DFT results

* freestanding (101)-oriented rutile TiO$_{2}$ (P42/mnm) film 6 cation layers thick, 1 adsorbed H$_{2}$O per face in a 2×1 cell (50 Å²): PBEsol on r2SCAN+rVV10 geometries (remark: not checked against measurements; these methods wrongly put other TiO2 phases below rutile) total energy minus the energies of bulk rutile (P42/mnm) and isolated H$_{2}$O at 0 K 175.9 meV per cation